amorphous SiO2 with 4.1 OH per nm², Mo atom (in a molecule with no bond to the surface; bonded to 12 C) of intact adsorbed Mo(C6H6)2, coverage 0.69 per nm²
functional: HSE06 ΔSCF on r2SCAN+rVV10 geometries
remark: not checked against measurements; one small patch, and a learned potential made the glass; the surface is metastable, as it has a lower form; less sure for a transition metal in a compound
core-level Mo 3d5/2 binding-energy shift (relative to Mo bonded to 12 C in gaseous Mo(C6H6)2): 0.21 eV

supported Pt_4 cluster on a graphene sheet, no reaction with the surface
functional: rev-vdW-DF2
remark: the same calculation in r2SCAN+rVV10 missed its lab check; the flat form may be barely stable, or a saddle
energy of the heaped or upright form less the flat-lying form: -1.51 eV